First-principles data

According to r²SCAN+rVV10, amorphous Si₂N₂O functionalized with 1.7 NH₂, 3.4 OH and 3.4 NH nm⁻², plus 5.1 adsorbed HF nm⁻² (1.18 nm² cell) (remark: a rebuilt layer, which a real surface needn't reach; from a provisional projection; one patch of a glass that a learned potential made; the starting surface has a lower form) has an avg. ICOHP(Si–N) before modification (intact back bonds, lifted surface Si bound to 1 added F) of -8.19 eV and an ICOHP on the modified surface averaged over the intact backbonds to N neighbors of a raised surface Si bearing 1 added F of -8.44 eV.